Computed values

In3P2O8 in I-43d, No. 220, (100) surface, terminated by 0.5 In (out of 3 In) over half a layer of O, P, 2 O, 2.5 In (out of 3 In) and 2 O, from the bulk band edges by HSE06 hybrid DFT => E_vac − E_VBM 7.06 eV